When MoCo2B4 (Immm) is calculated with r²SCAN + Boltzmann transport (remark: this method missed its lab check), the electron mean free path at 295 K, as ρλ over the phonon-limited resistivity (along a) is 12.9 nm, the electron mean free path at 295 K, as ρλ over the phonon-limited resistivity (along b) is 12.8 nm, the electron mean free path at 295 K, as ρλ over the phonon-limited resistivity (along c) is 15.0 nm, the current-weighted electron mean free path at 295 K (along a) is 14.8 nm, the current-weighted electron mean free path at 295 K (along b) is 14.3 nm and the current-weighted electron mean free path at 295 K (along c) is 16.1 nm.